Simulation summary

We ran PBEsol on Cs2SnF6 (space group Fm-3m) and found that its bulk modulus B_0 is 14 GPa. When cubic TiIrCoSi (space group F-43m, No. 216) is calculated with PBEsol (remark: not the ground state), the bulk modulus B_0 is 238 GPa. When Mg2Pd4Sn3 (space group C2/m) is calculated with SevenNet-l3i5 (machine-learned potential), the bulk modulus B_0 is 100 GPa. When tetragonal Ti3Ir2Pt (space group P4/mmm, No. 123) is calculated with SevenNet-l3i5 (machine-learned potential), the bulk modulus B_0 is 220 GPa. When Ta3Nb5Co8 (space group Cm) is calculated with MACE-MPA-0 (machine-learned potential), the bulk modulus B_0 is 213 GPa. We ran PBEsol on rhombohedral Zr3Ti5N8 (space group R-3m, No. 166) and found that its bulk modulus B_0 is 282 GPa. We ran PET-MAD-S 1.6 (machine-learned potential) on tetragonal Ta2MoGa (space group P4/mmm, No. 123) and found that its bulk modulus B_0 is 166 GPa. When WSi3O8 (space group Immm) is calculated with PET-OMAD-S (machine-learned potential), the bulk modulus B_0 is 276 GPa. We ran PBEsol on orthorhombic Pd3PtCu2Al2 (space group Fmm2, No. 42) and found that its bulk modulus B_0 is 190 GPa. When Ti2VCN2 (space group I4/mmm) is calculated with PBEsol, the bulk modulus B_0 is 303 GPa. When tetragonal Ca2Ag (space group I4/mcm, No. 140) is calculated with PET-OMAD-S (machine-learned potential), the bulk modulus B_0 is 30 GPa. We ran PET-OMat-S (machine-learned potential) on orthorhombic HgMg3Te4 (space group Pmm2, No. 25) and found that its bulk modulus B_0 is 34 GPa.